First-principles data

Task: estimate the HSE06 result for a nitrogen atom occupying an oxygen lattice site in monoclinic ZrO2 (P21/c) (O site, CN = 3 (Zr), d_avg = 2.09 Å, M = 1 μB (q = +4), 0 μB (q = +3), metastable at q = +3) (remark: it has rearranged away from the named sites; one charge is never the lowest (negative U)).
Answer: mass-weighted displacement ΔQ between the charge states (+4/+3) 2.81 amu^½ Å and largest displacement of an atom between the charge states (+4/+3) 0.33 Å

Task: estimate the rev-vdW-DF2//r2SCAN+rVV10 result for the ligand transfer F* + Si(CH3)3(NMe2) → NMe2* + SiF(CH3)3, which hands NMe2 to a top Al atom (originally bonded to 6 F) on 6-coordinate surface site on α-AlF3(01-12) (1.92 nm² surface cell) (remark: not checked against measurements).
Answer: adsorption energy before reaction (negative if bound) -1.19 eV, reaction energy (from the separated reactants to the separated products) 0.26 eV, reaction energy (from the separated reactants to the adsorbed products, before desorption) -1.13 eV, desorption energy of the gaseous product 1.39 eV and reaction energy (from the separated reactants to the separated products, in the surface's lowest form found) 0.08 eV

Q: What does r2SCAN give for O interstitial near SiO2 on both polar faces of Al0.25Ga0.75N (0.5 Å into the amorphous SiO2 from interface 2, the N face, (000-1), of Al0.25Ga0.75N against SiO2, bonded to 1 Ga + 1 Si at charge +2, bonded to 1 Ga + 1 Si at charge -2) (remark: one site in one model; a metastable level in HSE06; includes a wider rearrangement of the stack; an unsure charge correction; its depth differs with its charge; the same calculation in HSE06 missed its lab check)?
A: The transition level above valence band of Al0.25Ga0.75N (-1/-2) is 0.42 eV.

Task: estimate the r2SCAN result for a free-standing 0.41 nm thick (10-11) film of VSi2 (P6222) (9 atomic layers, both faces Si-terminated and cut 0.60 Å above the next Si layer) (remark: not checked against measurements; magnetic here, unlike the bulk, perhaps spuriously).
Answer: excess energy over the bulk crystal (0 K, surplus atoms referred to diamond Si) 0.804 eV/atom and excess energy per nominal surface area (0 K, surplus atoms referred to diamond Si) 2.10 J/m²

Q: What does r2SCAN+rVV10 give for a ferroelectric o-phase (Pca21) Hf0.5Zr0.5O2 (111) layer between two grounded Ru (0001) contacts (6 cation planes thick, ordered alloy, hcp Ru strained to fit the film, abrupt single-domain model, polarization counted from cubic fluorite, with Mg in place of all the outermost cations and 1 O removed for each outermost cation at its top interface, polarized away from the top interface) (remark: not checked against measurements)?
A: The out-of-plane electric field in the film (negative if it opposes the polarization) is -6.3 MV/cm.

Q: What does HSE06 give for the complex formed by hydrogen at an interstitial site and a lanthanum atom occupying a hafnium lattice site in ferroelectric orthorhombic HfO2 (charge -1, spin 1/2, about C1 symmetry, nucleus: Hf with 7 O at 2.02 to 2.26 Å, 4.28 Å from the atom with the most spin) (remark: this charge is never the stable one; the electron may be partly the host's own)?
A: The net spin on the atom (in its Voronoi cell) is 0.006 electrons, the net p spin on the atom (in its PAW sphere) is 0.001 electrons and the net d spin on the atom (in its PAW sphere) is 0.006 electrons.

Q: What does r2SCAN+rVV10 give for the band of the skeletal bend at N bonded to two C and two Ru (the higher in wavenumber of 2 such; one mode per cell) at the reacting site after the step SiMe3(NMe2) → SiMe3* + NMe2* on Ru(0001) covered by a quarter monolayer of hcp-hollow O in a (2×2) structure (cell area 1.0 nm²) (remark: the product may have lower forms)?
A: The share of the named motion in the band is 51 %.

Task: estimate the r2SCAN on r2SCAN+rVV10 geometries result for 2H-MoSe2 (P63/mmc) substitutionally doped with phosphorus to 5.0×10²⁰ cm⁻³ (1.56% of the selenium sites) (bulk layered host at its undoped r2SCAN+rVV10 lattice constants, regularly spaced neutral dopants, without spin-orbit effects) (remark: not checked against measurements).
Answer: shift on doping of the lowest level into which the valence band edge splits (minority spin) -0.496 eV, spectral weight of the lowest level into which the valence band edge splits (minority spin) 9 %, shift on doping of the second-lowest level into which the valence band edge splits (minority spin) 0.091 eV and spectral weight of the second-lowest level into which the valence band edge splits (minority spin) 90 %

Q: What does r2SCAN-D4//ωB97X-D3(BJ) give for the gas-phase dissociation TeCl(NEt2) → Te(NEt2) + Cl (remark: not checked against measurements)?
A: The bond dissociation energy at 0 K is 2.72 eV.

Q: What does r2SCAN give for an H atom (of a hydroxyl; nearest O at 0.986 and 1.91 Å; its O has Zn at 2.09 Å (which has 4 O), In at 2.19 Å (6 O), In at 2.34 Å (6 O)) at interstitial H (charge +1; as a hydroxyl; nearest metals Zn at 2.4 Å, Zn at 2.4 Å, Zn at 2.6 Å, In at 2.6 Å and In at 2.9 Å) in amorphous oxide of In and Zn in the atomic ratio 1:3 (remark: such values missed their lab check, which had only other elements; a learned potential made the glass)?
A: The quadrupole coupling C_Q of ²H is 0.236 MHz and the field-gradient asymmetry η is 0.04.

Task: estimate the HSE06 + one-dimensional multiphonon theory result for P on Si's site next to interstitial O in β-Si3N4 (P63/m) (net spin 1 μB at charge -2 and 0 μB at charge -3, in a metastable form at charge -2) (remark: it has rearranged away from the named sites; one charge is never the lowest (negative U); from an extrapolated curve; other routes probably dominate; such values missed their lab check badly, and real capture can be far faster).
Answer: direct multiphonon capture cross-section at 300 K (hole capture at charge -3) 9.4e-22 cm², direct multiphonon capture cross-section at 150 K (hole capture at charge -3) 6.7e-22 cm², direct multiphonon capture cross-section at 450 K (hole capture at charge -3) 2.9e-21 cm², direct multiphonon capture coefficient at 300 K (hole capture at charge -3) 1.1e-14 cm³/s and activation energy of the capture cross-section near 300 K (hole capture at charge -3) 0.05 eV

Task: estimate the r2SCAN molecular dynamics result for one impact of a neutral 50 eV Ar atom on (101) face of α-cristobalite SiO2, hydroxylated with 4.9 single silanols per nm², then loaded with 4.9 HCl per nm² (normal impact, aimed 0.1 Å from the top Si atom, perpendicular distances of the path 1.42 Å to Cl 2.3 Å above the top and 0.07 Å to H 0.8 Å above the top, slab temperature 0 K, depth zero at the host's highest atom, positive into the slab, negative above) (remark: one trajectory, not a mean).
Answer: gain in potential energy (at 27.3 fs) 5.13 eV, gain in potential energy (at 33.3 fs) 12.70 eV, gain in potential energy (at 79.1 fs) 17.29 eV, gain in potential energy (at 199.3 fs) 17.23 eV, gain in potential energy (at 354.4 fs) 12.20 eV and gain in potential energy (at 501.3 fs) 9.69 eV

Q: What does r2SCAN+rVV10 give for the removal of one surface atom as CF4(g) on diamond(100)-(2×1), with one H on each dimer atom, after replacing 15.8 H per nm² by F (1.01 nm² surface cell) (remark: not checked against measurements; an upper bound)?
A: The removal energy (at the easiest site found, with any ligands taken from the surface) is 7.11 eV.

Q: What does HISS give for a missing Si atom close to the Si3N4/Si(001) heterointerface (Si side of interface 1, depth 2.5 Å, site with 4 Si neighbors, E_F = E_VBM of Si, Si reference) (remark: one site in one model; includes a wider rearrangement of the stack; the carrier is trapped on other atoms nearby; its rebonding leaves an atom further out short of a bond; not converged with the cell's size; not checked against measurements)?
A: The formation energy (charge +1) is 2.62 eV and the formation energy (charge -1) is 4.19 eV.

Task: estimate the r2SCAN+rVV10 on rev-vdW-DF2 geometries result for an ordered monolayer of the alkyne C12H5F17 (R-C≡CH → RCC* + ½ H2, R = 1H,1H,2H,2H-perfluorodecyl) on clean iridium (111) surface (coverage 2.62 molecules nm⁻², 1 per surface cell) (remark: not checked against measurements; a thicker slab probably binds a little more strongly).
Answer: reaction energy per molecule (from the uncoated surface and the gas, negative if favourable) -2.91 eV

Q: What does r2SCAN give for vacancy-assisted rhenium migration in V2AlC (P63/mmc) (occupying the Al lattice site, associated with a missing Al atom) (remark: this method missed its lab check)?
A: The activation energy of diffusion at a fixed vacancy concentration is 1.52 eV.

Task: estimate the LDA result for a bilayer of H-WSTe (Te-W-S from the bottom) on H-WSTe (S-W-Te from the bottom) sliding from AbA BcB to AbA CaC stacking (registry given bottom first, anions in caps) (remark: not checked against measurements).
Answer: energy of a shear domain wall (Frenkel-Kontorova model) 0.969 eV/nm, energy of a tensile domain wall (Frenkel-Kontorova model) 1.500 eV/nm and width of a tensile domain wall (Frenkel-Kontorova model) 6.57 nm

Task: estimate the r2SCAN result for a Ga atom (bonded to 4 O; 3.33 Å from the defect) at interstitial H (charge -1; as H on metal; nearest metals Zn at 1.6 Å, Zn at 1.7 Å, Zn at 2.8 Å, Zn at 2.8 Å and Ga at 2.9 Å) in amorphous In-Ga-Zn oxide (In:Ga:Zn = 1:3:6) (remark: not checked against measurements; a learned potential made the glass; usually not the lowest form at this charge; includes a lasting rearrangement of the glass; without the cell's charged background, about 0.2 eV higher per unit of positive charge; with the core hole its sign may differ).
Answer: initial-state Ga 1s binding-energy shift (relative to its element's mean in the defect-free film) 0.07 eV and initial-state Ga 1s binding-energy shift (relative to the same atom without the defect) -0.20 eV

Task: estimate the r2SCAN result for an O atom (bonded to 4 In; 3.30 Å from the defect) at an O vacancy holding one H (charge +1; as H on metal; the missing O was bonded to 4 In; nearest metals In at 2.0 Å, In at 2.4 Å, In at 2.5 Å, In at 2.6 Å and In at 3.4 Å) in amorphous In2O3 (a-In2O3) (remark: such values missed their lab check; a learned potential made the glass).
Answer: quadrupole coupling C_Q of ¹⁷O -1.45 MHz and field-gradient asymmetry η 0.32

Task: estimate the PBEsol (partly with r2SCAN force constants) + T-matrix and Boltzmann transport result for an oxygen atom occupying an antimony lattice site in GaSb (charge state -1, off-center O, free-carrier scattering neglected, defect concentration 1×10²⁰ cm⁻³) (remark: the same calculation in r2SCAN missed its lab check on dopants that give free carriers; the defect's scattering is probably a little low; from a small supercell, whose images affect the defect strongly; the host's gap nearly or wholly closes in this functional; sensitive to a small gap between the defect's levels).
Answer: lattice thermal conductivity at 300 K (free paths limited by boundaries to 20 nm) 2.54 W/(m K), lattice thermal conductivity at 300 K (free paths limited by boundaries to 100 nm) 4.11 W/(m K) and lattice thermal conductivity at 300 K (free paths limited by boundaries to 1000 nm) 6.25 W/(m K)

Task: estimate the HISS result for an O vacancy with 2 H atoms added near the interface between Al2O3 and GaN(0001) (Ga-face (0001) GaN/a-Al2O3 interface 1, 1.1 Å into the Al2O3) (remark: one site in one model; includes a wider rearrangement of the stack; not checked against measurements).
Answer: binding energy (positive if bound) relative to 2 free H atoms (charge +1 before and after) 4.17 eV

Q: What does LDA give for a bilayer of BiTeI (I-Bi-Te from the bottom) on BiTeI (Te-Bi-I from the bottom) in AbC CaB stacking (registry given bottom first, anions in caps) (remark: not checked against measurements)?
A: The energy relative to AbC AbC stacking is 74.66 meV per unit cell and the interlayer spacing between the facing atomic planes is 3.843 Å.

Task: estimate the r2SCAN result for the complex formed by a titanium atom occupying a hafnium lattice site and an aluminum atom occupying a silicon lattice site in hafnon (HfSiO4) (charge -1, Cs symmetry, local vibrational mode: the highest of 2, in a phonon gap) (remark: its lab check passed, but had no case like this).
Answer: harmonic wavenumber 830 cm-1

Task: estimate the DD-RSH-CAM result for a tellurium atom occupying an arsenic lattice site in InAl3As4 (P-43m) (atomically ordered alloy) (remark: a charge may not be stable; this method missed its lab check).
Answer: transition level above valence band (+1/-1) 2.20 eV and transition level below conduction band (+1/-1) 0.06 eV

Q: What does LC-ωPBE-D3(BJ)/SMD//B3LYP-D4 give for the aqueous cleavage of the Ga-O bond of [Ga(OH)3-OSi(OH)3]⁻ (a cluster model of a silicate of Ga) by H2O2 (keeping its O-O bond) (microsolvated by 3 extra waters, 1 mol/L etchant, metal binds the entering ligand first) (remark: this method missed its lab check; includes the metal's uptake of water; the metal may hold too few waters; forms with a further bridge, which can be much lower, were left out)?
A: The Gibbs energy of the first transition state relative to the separated reactants (Ga-O forms and H transfer, 25 °C) is 48.4 kJ/mol.

Q: What does HSE06 give for Mg on Al's site next to Zr on Al's site in wurtzite AlN (P63mc) (charge +1, spin 1/2, about Cs symmetry)?
A: The net spin on all the Al atoms is -0.01 electrons, the net spin on all the Mg atoms is 0.03 electrons, the net spin on all the N atoms is 0.98 electrons and the net spin on all the Zr atoms is 0.00 electrons.

Q: What does r2SCAN on HSE06 geometries give for Bi on Ge's site next to a vacancy of Ge in diamond-cubic Ge (Fd-3m) (at the measured lattice, charge 0, spin 1/2, about Cs symmetry, nucleus: Ge with 3 Ge at 2.47 to 2.50 Å, with the most spin, mean of 2 alike) (remark: probably depends on the cell's size; sensitive to the k-mesh; rough, as it's sensitive to the k-mesh; the isotropic part lacks core polarization)?
A: The isotropic ⁷³Ge hyperfine coupling a is -89.9 MHz and the axial ⁷³Ge hyperfine coupling b (A∥ = a + 2b) is -7.99 MHz.

Q: What does r2SCAN+rVV10 give for adsorbed ruthenocene on an adsorbate-free NiO(100) surface (molecularly adsorbed at 0.73 per nm²) (remark: no Hubbard U)?
A: The deformation energy of the surface is 0.05 eV, the deformation energy of the adsorbate is 0.01 eV, the interaction energy of the deformed adsorbate and surface is -0.88 eV and the nonlocal dispersion term of the adsorption energy is -0.48 eV.

Task: estimate the HSE06 on r2SCAN geometries result for a Zn atom (bonded to 4 O; 3.11 Å from the defect) at interstitial H (charge -1; as H on metal; nearest metals Ga at 1.6 Å, Zn at 2.2 Å, Ga at 2.5 Å, Zn at 2.9 Å and Zn at 3.0 Å) in amorphous Ga-Zn oxide (Ga:Zn = 1:1) (remark: such values missed their lab check; a learned potential made the glass; usually not the lowest form at this charge).
Answer: quadrupole coupling C_Q of ⁶⁷Zn 18.6 MHz

Task: estimate the r2SCAN result for interstitial tungsten (W(i)) diffusion in NbSi2 (P6222).
Answer: magnetic moment of W (at the transition state) 0 μB, relaxation volume (at the transition state) 23.2 Å³, shortest W-Si distance (at the transition state) 2.33 Å and shortest W-Nb distance (at the transition state) 2.54 Å

Q: What does r2SCAN+rVV10//rev-vdW-DF2 give for the surface reaction AlH2Cl* → AlH2* + Cl* over θ-CuAl2(101) (Al/Cu termination) (remark: this method puts whole depositions too far uphill)?
A: The reaction energy (each species adsorbed separately) is 0.01 eV.

Q: What does one-shot HSE06 on r2SCAN+rVV10 orbitals and geometries give for an unsupported (100) nanosheet comprising 6 cationic layers of orthorhombic Pca21-Hf0.5Zr0.5O2 (P along c, Hf/Zr alternating planes, 1×2, bare, 2×Nd_Hf and 1×V_O per 51 Å² cell, dopants in the top cation layer at the undoped film's lower-vacuum-level face) (remark: not checked against measurements; the doped film is only metastable)?
A: The solution energy (taking up hexagonal Nd2O3 and giving off monoclinic HfO2) is -0.191 eV per Nd.